First-principles data

Task: estimate the r2SCAN+rVV10 result for Hg2UCl5 (space group I4/mmm).
Answer: V/N 31.2 A^3/atom

Q: What does DFT (r2SCAN) give for Ba3Co4Ga4 (space group I-42m)?
A: The magnitude of the Ga quadrupole coupling constant is 41.9 MHz and the position of the highest-frequency peak in the gallium NQR spectrum is 21.0 MHz.

Q: What does hybrid DFT (HSE06) give for Cs2PbCl4 (space group I4/mmm)?
A: The computed Eg (direct) is 3.29 eV, the computed Eg (with SOC) is 2.36 eV and the computed direct gap Eg,dir with spin-orbit coupling included is 2.36 eV.

Q: What does DFT (r2SCAN) give for Ba2ZnB6O12 (space group P-1)?
A: The elastic constant C24 is -6.9 GPa, the elastic constant C25 is 1.3 GPa, the elastic constant C26 is -2.2 GPa, the elastic constant C34 is -2.3 GPa, the elastic constant C35 is -4.0 GPa and the elastic constant C36 is -0.9 GPa.